Relaxed structures from a DFT study of an adlayer of atomic O on Rh(100)

They can include metastable forms and reference structures, such as a clean host or a free molecule. Learned potentials proposed many of the starting structures, and made any amorphous part.

A slab (ORh80), relaxed in rev-vdW-DF2 with the first 48 atoms held:
81
Lattice="10.7803 0 0 0 10.7803 0 0 0 22.5" pbc="T T F"
Rh 0 0 6
Rh 2.695 0 6
Rh 5.39 0 6
Rh 8.085 0 6
Rh 0 2.695 6
Rh 2.695 2.695 6
Rh 5.39 2.695 6
Rh 8.085 2.695 6
Rh 0 5.39 6
Rh 2.695 5.39 6
Rh 5.39 5.39 6
Rh 8.085 5.39 6
Rh 0 8.085 6
Rh 2.695 8.085 6
Rh 5.39 8.085 6
Rh 8.085 8.085 6
Rh 1.347 1.347 7.906
Rh 4.043 1.347 7.906
Rh 6.738 1.347 7.906
Rh 9.433 1.347 7.906
Rh 1.347 4.043 7.906
Rh 4.043 4.043 7.906
Rh 6.738 4.043 7.906
Rh 9.433 4.043 7.906
Rh 1.347 6.738 7.906
Rh 4.043 6.738 7.906
Rh 6.738 6.738 7.906
Rh 9.433 6.738 7.906
Rh 1.347 9.433 7.906
Rh 4.043 9.433 7.906
Rh 6.738 9.433 7.906
Rh 9.433 9.433 7.906
Rh 0 0 9.811
Rh 2.695 0 9.811
Rh 5.39 0 9.811
Rh 8.085 0 9.811
Rh 0 2.695 9.811
Rh 2.695 2.695 9.811
Rh 5.39 2.695 9.811
Rh 8.085 2.695 9.811
Rh 0 5.39 9.811
Rh 2.695 5.39 9.811
Rh 5.39 5.39 9.811
Rh 8.085 5.39 9.811
Rh 0 8.085 9.811
Rh 2.695 8.085 9.811
Rh 5.39 8.085 9.811
Rh 8.085 8.085 9.811
Rh 1.348 1.333 11.723
Rh 6.738 1.346 11.733
Rh 4.032 1.358 11.746
Rh 9.443 1.358 11.746
Rh 1.347 4.043 11.684
Rh 4.057 4.043 11.723
Rh 6.738 4.043 11.736
Rh 9.419 4.043 11.723
Rh 4.032 6.727 11.746
Rh 6.738 6.739 11.733
Rh 9.443 6.727 11.746
Rh 1.348 6.752 11.723
Rh 1.348 9.433 11.736
Rh 4.044 9.433 11.733
Rh 6.738 9.433 11.728
Rh 9.431 9.433 11.733
Rh 5.391 -0.001 13.556
Rh 8.084 -0.001 13.556
Rh 0.008 2.703 13.597
Rh 2.687 2.703 13.597
Rh 5.392 2.692 13.554
Rh 8.083 2.692 13.554
Rh 0.008 5.382 13.597
Rh 2.687 5.382 13.597
Rh 5.392 5.393 13.554
Rh 8.083 5.393 13.554
Rh 2.698 8.087 13.554
Rh 5.391 8.086 13.556
Rh 8.084 8.086 13.556
Rh 10.778 8.087 13.554
Rh 2.698 10.778 13.554
Rh 10.778 10.778 13.554
O 1.349 4.044 14.58

A slab (ORh80), relaxed in rev-vdW-DF2 with the first 48 atoms held:
81
Lattice="10.7803 0 0 0 10.7803 0 0 0 22.5" pbc="T T F"
Rh 0 0 6
Rh 2.695 0 6
Rh 5.39 0 6
Rh 8.085 0 6
Rh 0 2.695 6
Rh 2.695 2.695 6
Rh 5.39 2.695 6
Rh 8.085 2.695 6
Rh 0 5.39 6
Rh 2.695 5.39 6
Rh 5.39 5.39 6
Rh 8.085 5.39 6
Rh 0 8.085 6
Rh 2.695 8.085 6
Rh 5.39 8.085 6
Rh 8.085 8.085 6
Rh 1.347 1.347 7.906
Rh 4.043 1.347 7.906
Rh 6.738 1.347 7.906
Rh 9.433 1.347 7.906
Rh 1.347 4.043 7.906
Rh 4.043 4.043 7.906
Rh 6.738 4.043 7.906
Rh 9.433 4.043 7.906
Rh 1.347 6.738 7.906
Rh 4.043 6.738 7.906
Rh 6.738 6.738 7.906
Rh 9.433 6.738 7.906
Rh 1.347 9.433 7.906
Rh 4.043 9.433 7.906
Rh 6.738 9.433 7.906
Rh 9.433 9.433 7.906
Rh 0 0 9.811
Rh 2.695 0 9.811
Rh 5.39 0 9.811
Rh 8.085 0 9.811
Rh 0 2.695 9.811
Rh 2.695 2.695 9.811
Rh 5.39 2.695 9.811
Rh 8.085 2.695 9.811
Rh 0 5.39 9.811
Rh 2.695 5.39 9.811
Rh 5.39 5.39 9.811
Rh 8.085 5.39 9.811
Rh 0 8.085 9.811
Rh 2.695 8.085 9.811
Rh 5.39 8.085 9.811
Rh 8.085 8.085 9.811
Rh 1.339 1.347 11.74
Rh 4.051 1.347 11.74
Rh 6.739 1.347 11.72
Rh 9.432 1.347 11.72
Rh 1.362 4.03 11.75
Rh 4.028 4.03 11.75
Rh 6.732 4.049 11.72
Rh 9.438 4.049 11.72
Rh 1.348 6.738 11.734
Rh 4.042 6.738 11.734
Rh 6.736 6.738 11.725
Rh 9.435 6.738 11.725
Rh 1.362 9.445 11.75
Rh 4.028 9.445 11.75
Rh 6.732 9.427 11.72
Rh 9.438 9.427 11.72
Rh 8.085 0.001 13.547
Rh 8.085 2.695 13.547
Rh 8.085 5.388 13.548
Rh 8.085 8.088 13.548
Rh 5.43 2.703 13.55
Rh 10.74 2.703 13.55
Rh 2.695 5.395 13.556
Rh 5.396 5.393 13.554
Rh 10.774 5.393 13.554
Rh 2.695 8.081 13.556
Rh 5.396 8.082 13.554
Rh 10.774 8.082 13.554
Rh 5.43 10.772 13.55
Rh 10.74 10.772 13.55
Rh 2.695 2.767 13.677
Rh 2.695 10.708 13.677
O 2.696 1.347 14.917

A slab (O3Rh80), relaxed in rev-vdW-DF2 with the first 48 atoms held:
83
Lattice="10.7803 0 0 0 10.7803 0 0 0 22.5" pbc="T T F"
Rh 0 0 6
Rh 2.695 0 6
Rh 5.39 0 6
Rh 8.085 0 6
Rh 0 2.695 6
Rh 2.695 2.695 6
Rh 5.39 2.695 6
Rh 8.085 2.695 6
Rh 0 5.39 6
Rh 2.695 5.39 6
Rh 5.39 5.39 6
Rh 8.085 5.39 6
Rh 0 8.085 6
Rh 2.695 8.085 6
Rh 5.39 8.085 6
Rh 8.085 8.085 6
Rh 1.347 1.347 7.906
Rh 4.043 1.347 7.906
Rh 6.738 1.347 7.906
Rh 9.433 1.347 7.906
Rh 1.347 4.043 7.906
Rh 4.043 4.043 7.906
Rh 6.738 4.043 7.906
Rh 9.433 4.043 7.906
Rh 1.347 6.738 7.906
Rh 4.043 6.738 7.906
Rh 6.738 6.738 7.906
Rh 9.433 6.738 7.906
Rh 1.347 9.433 7.906
Rh 4.043 9.433 7.906
Rh 6.738 9.433 7.906
Rh 9.433 9.433 7.906
Rh 0 0 9.811
Rh 2.695 0 9.811
Rh 5.39 0 9.811
Rh 8.085 0 9.811
Rh 0 2.695 9.811
Rh 2.695 2.695 9.811
Rh 5.39 2.695 9.811
Rh 8.085 2.695 9.811
Rh 0 5.39 9.811
Rh 2.695 5.39 9.811
Rh 5.39 5.39 9.811
Rh 8.085 5.39 9.811
Rh 0 8.085 9.811
Rh 2.695 8.085 9.811
Rh 5.39 8.085 9.811
Rh 8.085 8.085 9.811
Rh 1.347 1.333 11.724
Rh 6.738 1.344 11.711
Rh 1.347 4.042 11.675
Rh 4.04 4.042 11.712
Rh 6.738 4.043 11.676
Rh 9.436 4.042 11.712
Rh 6.737 6.74 11.712
Rh 1.348 6.752 11.725
Rh 1.347 9.433 11.737
Rh 4.028 9.433 11.724
Rh 6.737 9.433 11.675
Rh 9.447 9.433 11.724
Rh 4.053 1.358 11.772
Rh 9.423 1.358 11.773
Rh 4.053 6.728 11.773
Rh 9.422 6.728 11.773
Rh 2.696 0 13.555
Rh 10.778 0 13.555
Rh 0.009 2.703 13.592
Rh 2.686 2.703 13.593
Rh 5.402 2.705 13.592
Rh 8.075 2.704 13.592
Rh 0.008 5.378 13.595
Rh 2.687 5.378 13.595
Rh 5.4 5.378 13.594
Rh 8.075 5.378 13.593
Rh 2.696 8.082 13.555
Rh 5.4 8.093 13.592
Rh 8.075 8.092 13.594
Rh 10.779 8.082 13.555
Rh 5.4 10.771 13.594
Rh 8.074 10.77 13.595
O 1.349 4.042 14.579
O 6.736 4.042 14.58
O 6.741 9.433 14.579

A slab (O3Rh80), relaxed in rev-vdW-DF2 with the first 48 atoms held:
83
Lattice="10.7803 0 0 0 10.7803 0 0 0 22.5" pbc="T T F"
Rh 0 0 6
Rh 2.695 0 6
Rh 5.39 0 6
Rh 8.085 0 6
Rh 0 2.695 6
Rh 2.695 2.695 6
Rh 5.39 2.695 6
Rh 8.085 2.695 6
Rh 0 5.39 6
Rh 2.695 5.39 6
Rh 5.39 5.39 6
Rh 8.085 5.39 6
Rh 0 8.085 6
Rh 2.695 8.085 6
Rh 5.39 8.085 6
Rh 8.085 8.085 6
Rh 1.347 1.347 7.906
Rh 4.043 1.347 7.906
Rh 6.738 1.347 7.906
Rh 9.433 1.347 7.906
Rh 1.347 4.043 7.906
Rh 4.043 4.043 7.906
Rh 6.738 4.043 7.906
Rh 9.433 4.043 7.906
Rh 1.347 6.738 7.906
Rh 4.043 6.738 7.906
Rh 6.738 6.738 7.906
Rh 9.433 6.738 7.906
Rh 1.347 9.433 7.906
Rh 4.043 9.433 7.906
Rh 6.738 9.433 7.906
Rh 9.433 9.433 7.906
Rh 0 0 9.811
Rh 2.695 0 9.811
Rh 5.39 0 9.811
Rh 8.085 0 9.811
Rh 0 2.695 9.811
Rh 2.695 2.695 9.811
Rh 5.39 2.695 9.811
Rh 8.085 2.695 9.811
Rh 0 5.39 9.811
Rh 2.695 5.39 9.811
Rh 5.39 5.39 9.811
Rh 8.085 5.39 9.811
Rh 0 8.085 9.811
Rh 2.695 8.085 9.811
Rh 5.39 8.085 9.811
Rh 8.085 8.085 9.811
Rh 4.043 1.345 11.68
Rh 9.433 1.332 11.72
Rh 1.32 1.36 11.735
Rh 6.765 1.36 11.735
Rh 1.383 4.042 11.748
Rh 4.043 4.043 11.709
Rh 6.703 4.043 11.748
Rh 9.432 4.043 11.683
Rh 1.32 6.725 11.735
Rh 4.043 6.74 11.68
Rh 6.765 6.726 11.735
Rh 9.433 6.754 11.72
Rh 4.043 9.433 11.707
Rh 9.433 9.433 11.737
Rh 1.37 9.433 11.758
Rh 6.715 9.433 11.758
Rh 2.704 0.008 13.593
Rh 5.38 0.01 13.594
Rh 2.708 2.683 13.59
Rh 5.378 2.684 13.59
Rh 8.096 2.707 13.592
Rh 10.77 2.704 13.593
Rh 2.706 5.401 13.59
Rh 5.376 5.403 13.59
Rh 8.094 5.381 13.592
Rh 10.768 5.379 13.593
Rh 0.002 8.089 13.552
Rh 2.705 8.075 13.594
Rh 5.382 8.078 13.594
Rh 8.084 8.09 13.552
Rh 0.002 10.776 13.552
Rh 8.084 10.776 13.552
O 4.043 1.344 14.579
O 9.435 4.042 14.579
O 4.043 6.741 14.579

A slab (O3Rh80), relaxed in rev-vdW-DF2 with the first 48 atoms held:
83
Lattice="10.7803 0 0 0 10.7803 0 0 0 22.5" pbc="T T F"
Rh 0 0 6
Rh 2.695 0 6
Rh 5.39 0 6
Rh 8.085 0 6
Rh 0 2.695 6
Rh 2.695 2.695 6
Rh 5.39 2.695 6
Rh 8.085 2.695 6
Rh 0 5.39 6
Rh 2.695 5.39 6
Rh 5.39 5.39 6
Rh 8.085 5.39 6
Rh 0 8.085 6
Rh 2.695 8.085 6
Rh 5.39 8.085 6
Rh 8.085 8.085 6
Rh 1.347 1.347 7.906
Rh 4.043 1.347 7.906
Rh 6.738 1.347 7.906
Rh 9.433 1.347 7.906
Rh 1.347 4.043 7.906
Rh 4.043 4.043 7.906
Rh 6.738 4.043 7.906
Rh 9.433 4.043 7.906
Rh 1.347 6.738 7.906
Rh 4.043 6.738 7.906
Rh 6.738 6.738 7.906
Rh 9.433 6.738 7.906
Rh 1.347 9.433 7.906
Rh 4.043 9.433 7.906
Rh 6.738 9.433 7.906
Rh 9.433 9.433 7.906
Rh 0 0 9.811
Rh 2.695 0 9.811
Rh 5.39 0 9.811
Rh 8.085 0 9.811
Rh 0 2.695 9.811
Rh 2.695 2.695 9.811
Rh 5.39 2.695 9.811
Rh 8.085 2.695 9.811
Rh 0 5.39 9.811
Rh 2.695 5.39 9.811
Rh 5.39 5.39 9.811
Rh 8.085 5.39 9.811
Rh 0 8.085 9.811
Rh 2.695 8.085 9.811
Rh 5.39 8.085 9.811
Rh 8.085 8.085 9.811
Rh 1.358 1.36 11.713
Rh 6.708 1.351 11.722
Rh 9.433 1.35 11.685
Rh 1.337 4.033 11.748
Rh 4.054 4.047 11.74
Rh 6.747 4.019 11.727
Rh 9.418 4.082 11.734
Rh 1.358 6.724 11.723
Rh 4.027 6.739 11.717
Rh 6.743 6.737 11.682
Rh 9.47 6.759 11.746
Rh 4.066 9.411 11.735
Rh 9.409 9.41 11.731
Rh 1.331 9.452 11.7
Rh 6.746 9.46 11.736
Rh 4.02 1.326 11.759
Rh 2.704 5.377 13.548
Rh 8.075 0.021 13.588
Rh 10.723 0.058 13.574
Rh 2.692 2.688 13.555
Rh 5.379 2.694 13.551
Rh 8.087 2.693 13.591
Rh 10.764 2.708 13.596
Rh 0.008 5.401 13.554
Rh 5.401 5.39 13.594
Rh 8.074 5.408 13.591
Rh 2.734 8.046 13.613
Rh 5.413 8.063 13.589
Rh 8.086 8.078 13.592
Rh 0.049 8.161 13.616
Rh 2.623 10.737 13.619
Rh 5.375 10.775 13.555
O 9.389 1.405 14.591
O 6.738 6.737 14.581
O 1.526 9.259 14.628

A slab (O3Rh80), relaxed in rev-vdW-DF2 with the first 48 atoms held:
83
Lattice="10.7803 0 0 0 10.7803 0 0 0 22.5" pbc="T T F"
Rh 0 0 6
Rh 2.695 0 6
Rh 5.39 0 6
Rh 8.085 0 6
Rh 0 2.695 6
Rh 2.695 2.695 6
Rh 5.39 2.695 6
Rh 8.085 2.695 6
Rh 0 5.39 6
Rh 2.695 5.39 6
Rh 5.39 5.39 6
Rh 8.085 5.39 6
Rh 0 8.085 6
Rh 2.695 8.085 6
Rh 5.39 8.085 6
Rh 8.085 8.085 6
Rh 1.347 1.347 7.906
Rh 4.043 1.347 7.906
Rh 6.738 1.347 7.906
Rh 9.433 1.347 7.906
Rh 1.347 4.043 7.906
Rh 4.043 4.043 7.906
Rh 6.738 4.043 7.906
Rh 9.433 4.043 7.906
Rh 1.347 6.738 7.906
Rh 4.043 6.738 7.906
Rh 6.738 6.738 7.906
Rh 9.433 6.738 7.906
Rh 1.347 9.433 7.906
Rh 4.043 9.433 7.906
Rh 6.738 9.433 7.906
Rh 9.433 9.433 7.906
Rh 0 0 9.811
Rh 2.695 0 9.811
Rh 5.39 0 9.811
Rh 8.085 0 9.811
Rh 0 2.695 9.811
Rh 2.695 2.695 9.811
Rh 5.39 2.695 9.811
Rh 8.085 2.695 9.811
Rh 0 5.39 9.811
Rh 2.695 5.39 9.811
Rh 5.39 5.39 9.811
Rh 8.085 5.39 9.811
Rh 0 8.085 9.811
Rh 2.695 8.085 9.811
Rh 5.39 8.085 9.811
Rh 8.085 8.085 9.811
Rh 4.071 1.319 11.703
Rh 6.756 1.345 11.727
Rh 1.345 1.361 11.72
Rh 9.438 1.353 11.723
Rh 4.031 4.021 11.709
Rh 1.354 4.056 11.732
Rh 9.421 4.054 11.726
Rh 1.315 6.748 11.72
Rh 4.032 6.726 11.677
Rh 6.747 6.709 11.719
Rh 4.041 9.433 11.718
Rh 6.73 9.405 11.704
Rh 9.459 9.444 11.723
Rh 6.705 4.022 11.773
Rh 9.408 6.763 11.758
Rh 1.379 9.45 11.773
Rh 8.083 2.702 13.55
Rh 10.772 2.715 13.544
Rh 10.77 5.396 13.549
Rh 0.034 0.023 13.553
Rh 2.809 0.055 13.631
Rh 8.18 0.059 13.632
Rh 5.34 2.575 13.635
Rh 2.64 2.747 13.622
Rh 5.374 5.335 13.596
Rh 2.69 5.415 13.588
Rh 8.08 5.391 13.556
Rh 5.311 7.971 13.569
Rh 2.669 8.097 13.593
Rh 8.002 8.125 13.631
Rh 10.77 8.099 13.557
Rh 5.512 10.612 13.634
O 3.836 1.549 14.641
O 4.008 6.683 14.589
O 7.037 9.631 14.662

A slab (O6Rh80), relaxed in rev-vdW-DF2 with the first 48 atoms held:
86
Lattice="10.7803 0 0 0 10.7803 0 0 0 22.5" pbc="T T F"
Rh 0 0 6
Rh 2.695 0 6
Rh 5.39 0 6
Rh 8.085 0 6
Rh 0 2.695 6
Rh 2.695 2.695 6
Rh 5.39 2.695 6
Rh 8.085 2.695 6
Rh 0 5.39 6
Rh 2.695 5.39 6
Rh 5.39 5.39 6
Rh 8.085 5.39 6
Rh 0 8.085 6
Rh 2.695 8.085 6
Rh 5.39 8.085 6
Rh 8.085 8.085 6
Rh 1.347 1.347 7.906
Rh 4.043 1.347 7.906
Rh 6.738 1.347 7.906
Rh 9.433 1.347 7.906
Rh 1.347 4.043 7.906
Rh 4.043 4.043 7.906
Rh 6.738 4.043 7.906
Rh 9.433 4.043 7.906
Rh 1.347 6.738 7.906
Rh 4.043 6.738 7.906
Rh 6.738 6.738 7.906
Rh 9.433 6.738 7.906
Rh 1.347 9.433 7.906
Rh 4.043 9.433 7.906
Rh 6.738 9.433 7.906
Rh 9.433 9.433 7.906
Rh 0 0 9.811
Rh 2.695 0 9.811
Rh 5.39 0 9.811
Rh 8.085 0 9.811
Rh 0 2.695 9.811
Rh 2.695 2.695 9.811
Rh 5.39 2.695 9.811
Rh 8.085 2.695 9.811
Rh 0 5.39 9.811
Rh 2.695 5.39 9.811
Rh 5.39 5.39 9.811
Rh 8.085 5.39 9.811
Rh 0 8.085 9.811
Rh 2.695 8.085 9.811
Rh 5.39 8.085 9.811
Rh 8.085 8.085 9.811
Rh 1.364 1.349 11.736
Rh 4.032 1.347 11.676
Rh 6.724 1.344 11.708
Rh 9.429 1.344 11.737
Rh 4.066 4.04 11.674
Rh 6.732 4.039 11.702
Rh 1.34 4.056 11.742
Rh 1.371 6.738 11.748
Rh 4.046 6.74 11.666
Rh 6.705 6.734 11.694
Rh 9.419 6.736 11.734
Rh 1.341 9.423 11.746
Rh 4.084 9.435 11.701
Rh 6.721 9.431 11.706
Rh 9.435 4.06 11.766
Rh 9.442 9.419 11.753
Rh 0.015 0.018 13.537
Rh 0.016 2.681 13.534
Rh 2.775 0.044 13.607
Rh 8.06 0.034 13.593
Rh 2.753 2.659 13.633
Rh 8.098 2.689 13.578
Rh 7.956 5.349 13.605
Rh 2.829 5.454 13.611
Rh 2.825 8.042 13.599
Rh 0.002 8.154 13.647
Rh 0.015 5.31 13.652
Rh 7.999 8.061 13.66
Rh 5.255 1.379 13.913
Rh 5.286 6.794 13.891
Rh 5.336 4.136 13.99
Rh 5.423 9.595 14.07
O 6.451 2.677 14.722
O 3.487 4.058 14.819
O 7.069 6.655 14.764
O 3.579 9.448 14.774
O 7.226 9.526 14.813
O 0.027 6.732 14.881

A slab (O6Rh80), relaxed in rev-vdW-DF2 with the first 48 atoms held:
86
Lattice="10.7803 0 0 0 10.7803 0 0 0 22.5" pbc="T T F"
Rh 0 0 6
Rh 2.695 0 6
Rh 5.39 0 6
Rh 8.085 0 6
Rh 0 2.695 6
Rh 2.695 2.695 6
Rh 5.39 2.695 6
Rh 8.085 2.695 6
Rh 0 5.39 6
Rh 2.695 5.39 6
Rh 5.39 5.39 6
Rh 8.085 5.39 6
Rh 0 8.085 6
Rh 2.695 8.085 6
Rh 5.39 8.085 6
Rh 8.085 8.085 6
Rh 1.347 1.347 7.906
Rh 4.043 1.347 7.906
Rh 6.738 1.347 7.906
Rh 9.433 1.347 7.906
Rh 1.347 4.043 7.906
Rh 4.043 4.043 7.906
Rh 6.738 4.043 7.906
Rh 9.433 4.043 7.906
Rh 1.347 6.738 7.906
Rh 4.043 6.738 7.906
Rh 6.738 6.738 7.906
Rh 9.433 6.738 7.906
Rh 1.347 9.433 7.906
Rh 4.043 9.433 7.906
Rh 6.738 9.433 7.906
Rh 9.433 9.433 7.906
Rh 0 0 9.811
Rh 2.695 0 9.811
Rh 5.39 0 9.811
Rh 8.085 0 9.811
Rh 0 2.695 9.811
Rh 2.695 2.695 9.811
Rh 5.39 2.695 9.811
Rh 8.085 2.695 9.811
Rh 0 5.39 9.811
Rh 2.695 5.39 9.811
Rh 5.39 5.39 9.811
Rh 8.085 5.39 9.811
Rh 0 8.085 9.811
Rh 2.695 8.085 9.811
Rh 5.39 8.085 9.811
Rh 8.085 8.085 9.811
Rh 1.358 1.348 11.734
Rh 4.084 1.348 11.69
Rh 6.709 1.347 11.7
Rh 9.435 1.347 11.723
Rh 4.033 4.035 11.683
Rh 9.434 4.023 11.725
Rh 6.736 4.066 11.738
Rh 1.366 6.738 11.719
Rh 4.063 6.738 11.675
Rh 6.694 6.738 11.741
Rh 9.411 6.737 11.684
Rh 4.034 9.441 11.683
Rh 6.736 9.409 11.739
Rh 9.434 9.452 11.726
Rh 1.355 4.055 11.763
Rh 1.356 9.42 11.762
Rh 0.005 2.702 13.539
Rh 0.006 10.773 13.539
Rh 2.767 2.724 13.613
Rh 8.02 2.719 13.604
Rh 2.769 5.33 13.635
Rh 8.107 5.386 13.603
Rh 10.757 5.396 13.583
Rh 2.77 8.145 13.635
Rh 8.11 8.086 13.606
Rh 10.759 8.081 13.583
Rh 2.767 10.751 13.613
Rh 8.02 10.756 13.603
Rh 5.269 3.952 13.906
Rh 5.268 9.516 13.908
Rh 5.404 1.343 14.063
Rh 5.184 6.736 14.093
O 9.602 6.742 14.632
O 6.419 5.273 14.702
O 6.42 8.198 14.704
O 3.554 1.347 14.798
O 7.241 1.348 14.794
O 3.332 6.737 14.891

A slab (O6Rh80), relaxed in rev-vdW-DF2 with the first 48 atoms held:
86
Lattice="10.7803 0 0 0 10.7803 0 0 0 22.5" pbc="T T F"
Rh 0 0 6
Rh 2.695 0 6
Rh 5.39 0 6
Rh 8.085 0 6
Rh 0 2.695 6
Rh 2.695 2.695 6
Rh 5.39 2.695 6
Rh 8.085 2.695 6
Rh 0 5.39 6
Rh 2.695 5.39 6
Rh 5.39 5.39 6
Rh 8.085 5.39 6
Rh 0 8.085 6
Rh 2.695 8.085 6
Rh 5.39 8.085 6
Rh 8.085 8.085 6
Rh 1.347 1.347 7.906
Rh 4.043 1.347 7.906
Rh 6.738 1.347 7.906
Rh 9.433 1.347 7.906
Rh 1.347 4.043 7.906
Rh 4.043 4.043 7.906
Rh 6.738 4.043 7.906
Rh 9.433 4.043 7.906
Rh 1.347 6.738 7.906
Rh 4.043 6.738 7.906
Rh 6.738 6.738 7.906
Rh 9.433 6.738 7.906
Rh 1.347 9.433 7.906
Rh 4.043 9.433 7.906
Rh 6.738 9.433 7.906
Rh 9.433 9.433 7.906
Rh 0 0 9.811
Rh 2.695 0 9.811
Rh 5.39 0 9.811
Rh 8.085 0 9.811
Rh 0 2.695 9.811
Rh 2.695 2.695 9.811
Rh 5.39 2.695 9.811
Rh 8.085 2.695 9.811
Rh 0 5.39 9.811
Rh 2.695 5.39 9.811
Rh 5.39 5.39 9.811
Rh 8.085 5.39 9.811
Rh 0 8.085 9.811
Rh 2.695 8.085 9.811
Rh 5.39 8.085 9.811
Rh 8.085 8.085 9.811
Rh 1.355 1.349 11.729
Rh 4.083 1.346 11.7
Rh 6.717 1.341 11.706
Rh 9.424 1.341 11.735
Rh 4.03 4.039 11.679
Rh 6.727 4.035 11.698
Rh 1.358 6.741 11.721
Rh 4.072 6.74 11.674
Rh 6.723 6.737 11.699
Rh 9.409 6.744 11.749
Rh 4.035 9.439 11.668
Rh 6.708 9.436 11.7
Rh 1.348 4.056 11.757
Rh 9.448 4.054 11.761
Rh 1.346 9.424 11.764
Rh 9.437 9.418 11.756
Rh 0.004 0.003 13.539
Rh 0.012 2.702 13.544
Rh 2.773 2.73 13.603
Rh 8.057 2.722 13.589
Rh 0.02 5.322 13.648
Rh 2.796 5.341 13.626
Rh 8.054 5.379 13.57
Rh 7.956 8.051 13.597
Rh 2.817 8.16 13.615
Rh 2.779 10.742 13.61
Rh 0.006 8.15 13.651
Rh 8.052 10.757 13.682
Rh 5.267 4.039 13.916
Rh 5.26 9.481 13.895
Rh 5.322 6.819 13.986
Rh 5.416 1.467 14.064
O 6.427 5.362 14.737
O 7.056 9.368 14.74
O 3.57 1.352 14.777
O 7.223 1.431 14.807
O 3.471 6.763 14.819
O 0.023 6.74 14.893

A slab (O6Rh80), relaxed in rev-vdW-DF2 with the first 48 atoms held:
86
Lattice="10.7803 0 0 0 10.7803 0 0 0 22.5" pbc="T T F"
Rh 0 0 6
Rh 2.695 0 6
Rh 5.39 0 6
Rh 8.085 0 6
Rh 0 2.695 6
Rh 2.695 2.695 6
Rh 5.39 2.695 6
Rh 8.085 2.695 6
Rh 0 5.39 6
Rh 2.695 5.39 6
Rh 5.39 5.39 6
Rh 8.085 5.39 6
Rh 0 8.085 6
Rh 2.695 8.085 6
Rh 5.39 8.085 6
Rh 8.085 8.085 6
Rh 1.347 1.347 7.906
Rh 4.043 1.347 7.906
Rh 6.738 1.347 7.906
Rh 9.433 1.347 7.906
Rh 1.347 4.043 7.906
Rh 4.043 4.043 7.906
Rh 6.738 4.043 7.906
Rh 9.433 4.043 7.906
Rh 1.347 6.738 7.906
Rh 4.043 6.738 7.906
Rh 6.738 6.738 7.906
Rh 9.433 6.738 7.906
Rh 1.347 9.433 7.906
Rh 4.043 9.433 7.906
Rh 6.738 9.433 7.906
Rh 9.433 9.433 7.906
Rh 0 0 9.811
Rh 2.695 0 9.811
Rh 5.39 0 9.811
Rh 8.085 0 9.811
Rh 0 2.695 9.811
Rh 2.695 2.695 9.811
Rh 5.39 2.695 9.811
Rh 8.085 2.695 9.811
Rh 0 5.39 9.811
Rh 2.695 5.39 9.811
Rh 5.39 5.39 9.811
Rh 8.085 5.39 9.811
Rh 0 8.085 9.811
Rh 2.695 8.085 9.811
Rh 5.39 8.085 9.811
Rh 8.085 8.085 9.811
Rh 1.353 1.356 11.728
Rh 4.048 1.363 11.739
Rh 6.731 1.359 11.72
Rh 9.428 1.353 11.724
Rh 9.434 4.029 11.663
Rh 1.355 4.07 11.718
Rh 4.043 4.06 11.726
Rh 6.734 4.078 11.714
Rh 1.347 6.721 11.726
Rh 4.035 6.711 11.718
Rh 9.436 6.702 11.714
Rh 6.737 6.751 11.663
Rh 1.343 9.418 11.739
Rh 4.038 9.425 11.728
Rh 6.743 9.427 11.724
Rh 9.44 9.421 11.72
Rh 2.695 0 13.534
Rh 8.085 0 13.535
Rh 10.758 0.006 13.534
Rh 5.413 10.774 13.534
Rh 8.131 2.749 13.603
Rh 10.72 2.724 13.597
Rh 8.039 8.031 13.604
Rh 5.451 8.056 13.597
Rh 2.687 2.665 13.674
Rh 5.425 2.69 13.678
Rh 2.703 8.116 13.673
Rh 10.746 8.091 13.678
Rh 9.41 5.221 13.891
Rh 6.758 5.558 13.891
Rh 1.323 5.403 14.039
Rh 4.066 5.379 14.039
O 6.839 3.728 14.697
O 9.333 7.051 14.697
O 1.252 3.587 14.764
O 4.049 3.598 14.791
O 1.342 7.183 14.791
O 4.138 7.194 14.765
